Simulation summary

transition-state theory on r²SCAN-D4//PBE0-D3(BJ) predicts that the gas-phase reaction Al(OMe)3 + H2S → Al(OMe)2(SH) + MeOH (remark: not checked against measurements; the saddle lies below the separated products; the reactants first form a complex; the barrier from the reactants' complex may be much higher) has a log10(k<sub>obs</sub>/s⁻¹) under pseudo-first-order conditions, 100 Pa co-reactant, 200 °C of 5.7, a log10(k<sub>obs</sub>/s⁻¹) under pseudo-first-order conditions, 100 Pa co-reactant, 300 °C of 5.7 and a log10(k<sub>obs</sub>/s⁻¹) under pseudo-first-order conditions, 100 Pa co-reactant, 400 °C of 5.2.